First-principles data

- boundary diffusion of Al along the commensurate (coincidence) Ir(111)/3C-SiC(111) interface, Si termination, coincidence-site match of 4:3 surface cells, θ = 30°, SiC strain 1.9%, 1.9%: PBEsol (remark: the same calculation in r2SCAN missed its lab check; an idealized interface) migration barrier of the pair of substitutional Al and a vacancy on Ir sites (along [-101]) 2.89 eV, migration barrier of the pair of substitutional Al and a vacancy on Ir sites (along [1-21]) 2.89 eV